Calculated properties

We ran QSGW on rhombohedral KNbO3 (R3m) (biaxial ε_∥ = -1%, (11-20) plane) and found that its computed smallest direct gap is 5.567 eV.
When TiRu3B (titanium ruthenium boride) (Pm-3m) is calculated with PBEsol (remark: without LO-TO splitting), the highest zone-center phonon frequency is 697 cm-1.
When Ag2LaAs2 (silver lanthanum arsenide) (P-3m1) (constrained to the Mg2LaAs2 lattice) is calculated with LDA, the density of states within about 0.2 eV of the Fermi level is 0.592 states/eV per atom.
Measurements on Cu3P (P63cm) find a formation enthalpy of -152.3 kJ/mol (298 K). We ran HSE06 on Cu3P (copper phosphide) (P6322) and found that its formation energy is 0.11 eV/atom.
When Ba2InAlO5 (barium indium aluminum oxide) (Imma) is calculated with PBEsol, the computed smallest direct gap is 1.861 eV.
Experiment gives CuO3Se (phase not stated) at ambient pressure a band gap of 3.9 eV. We ran GW (G0W0 from HSE06) on CuO3Se (P-1) (pressure: 6 GPa) (remark: not the ground state) and found that its computed band gap is 4.58 eV.
We ran r²SCAN on the W-Rh-Pt-Ni compound WRhPtNi (I-4m2) and found that its volume is 13.7 Å³/atom.
We ran SevenNet-0 (machine-learned potential) on Ga3Ge3LuO14Si (C2/m) (remark: doubtful: the cell and its end members may not have kept one structure) and found that its energy of mixing from Lu4SiGe3O14 and Ga4SiGe3O14 in the R-3m structure is -7.436 meV/atom.
When CGe3Pb2 (Cm) is calculated with r2SCAN+rVV10+SOC, the density of states within about 0.2 eV of the Fermi level is 0.107 states/eV per atom.
We ran PET-OMat-S (machine-learned potential) on GeLaNaO4 (P4/nmm) (constrained to the NaLaHfO4 lattice) and found that its lowest optical phonon at the zone centre (negative if imaginary) is -59.21 cm⁻¹.
When CeFeGe3 (cerium iron germanide) (I4mm) (+2% [001] uniaxial strain) is calculated with HSE06, the volume is 17.7 Å³/atom.
When ZnMoS4 (P2/c) is calculated with PET-MAD-S 1.6 (machine-learned potential), the lowest optical phonon at the zone centre (negative if imaginary) is 36.36 cm⁻¹.
We ran r²SCAN on Mg2AgAlSe4 (magnesium silver aluminum selenide) (I-42m) (biaxial ε_∥ = +1.6%, (001) plane) (remark: without LO-TO splitting) and found that its highest zone-center phonon frequency is 352 cm-1.
In experiments on Se2Si (phase not stated), the band gap is 2.4 eV. When Se2Si (Pa-3) is calculated with HSE06, the computed band gap is 0.00 eV.
We ran r²SCAN on tetragonal BaO2 (I4/mmm) (+3.6% shear strain between [001] and [110]) and found that its mean distance to the nearest neighbour is 1.883 Å, its shortest distance from O to its first shell of neighbours is 1.480 Å and its longest distance from O to its first shell of neighbours is 1.480 Å.
We ran LDA (VWN)+SOC on the Zn-Mo-Pt compound ZnMoPt6 (P4/mmm) (constrained to the MgMoPt6 lattice) and found that its density of states within about 0.2 eV of the Fermi level is 0.667 states/eV per atom.